First-principles data

amorphous InGaZnO_x (In/Ga/Zn molar ratio 3/2/1), In atom (with a share of the trapped electrons; neighbours O at 2.15, 2.24 and 2.32 Å; nearest metal Ga at 2.67 Å; 4.01 Å from the defect) at interstitial H (charge -1; as a hydroxyl; nearest metals Ga at 2.4 Å, In at 2.7 Å, Ga at 2.8 Å, Ga at 3.0 Å and Ga at 3.0 Å)
functional: HSE06 on r2SCAN geometries
remark: such values missed their lab check, which had only other elements; a learned potential made the glass; metals trap two of the electrons, and in HSE06 such forms are almost never as stable as charge +1
quadrupole coupling C_Q of ¹¹⁵In: -448 MHz
field-gradient asymmetry η: 0.46

amorphous In-Ga oxide (In:Ga = 3:1), In atom (bonded to 6 O; 3.01 Å from the defect) at an O vacancy holding two H (charge +2; as one H on metal and a hydroxyl; the missing O was bonded to 2 In and 2 Ga; nearest metals Ga at 1.8 Å, In at 2.4 Å, Ga at 2.4 Å, In at 2.4 Å and Ga at 3.4 Å)
functional: r2SCAN
remark: such values missed their lab check, which had only other elements; a learned potential made the glass; the sign means little, as η is near 1
quadrupole coupling C_Q of ¹¹⁵In: 341 MHz
field-gradient asymmetry η: 0.98